{"compound": "TiO2", "space_group": "Pnma", "system": "(010) surface, 3.7 Å film", "method": "revPBE", "CBM depth below vacuum [eV]": 4.20, "experiment": "TiO2 (phase not stated): electron affinity = 3.9 eV"}
{"compound": "wurtzite CdTe", "system": "(101̄0) surface, 8.1 Å film", "method": "DFT (PBE)", "average nearest-neighbour interatomic distance [Å]": 2.791, "slab thickness between the outermost nuclei [Å]": 5.955, "minimum atomic pair distance r_min [Å]": 2.745}
{"compound": "HfSi (hafnium silicide)", "space_group": "P6₃/mmc, no. 194", "method": "PET-OMat-S (machine-learned potential)", "formation energy [eV atom⁻¹]": -0.43, "experiment": "HfSi (Pnma): formation enthalpy = -34 kcal/mol (298 K, listed as formation energy)"}
{"compound": "Rh3Si2", "space_group": "P-3m1", "system": "(0001) surface, 20.2 Å film", "method": "optB88-vdW", "remark": "doubtful: it includes the strain energy of another functional's geometry", "specific surface energy [J m⁻²]": 1.89}